Computed values

Formula; Symmetry; Case; Theory; Remark; Result
monoclinic zirconia; P2₁/c; Hf substitutional on Zr paired with a Mg substitutional on Zr (HfZr–MgZr), charge -1, spin 1/2, about C1 symmetry, nucleus: Zr with 7 O at 2.05 to 2.26 Å, 4.73 Å from the atom with the most spin; DFT-HSE06; this charge is never the stable one; "e²qQ/h (⁹¹Zr) -25.3 MHz; EFG asymmetry parameter η 0.48; spin density integrated over the atom's Voronoi cell 0.001 electrons"
HZO; Pc; C substitutional on O paired with a Mg substitutional on Hf (CO–MgHf), polar orthorhombic phase, Hf and Zr in alternate (001) planes, charge -1, spin 1/2, on the O site with 2 Hf and 1 Zr at a mean 2.11 Å, about C1 symmetry, nucleus: Zr with 6 O at 2.06 to 2.44 Å and 1 C at 2.31 Å, 2.31 Å from the atom with the most spin; DFT-HSE06; -; "e²qQ/h (⁹¹Zr) 34.8 MHz; EFG asymmetry parameter η 0.75; spin density integrated over the atom's Voronoi cell 0.039 electrons; spin-up minus spin-down s occupation in the atom's PAW sphere 0.008 electrons; p-projected spin magnetization within the atom's PAW sphere 0.002 electrons; atomic d spin population ρd (PAW sphere) 0.022 electrons"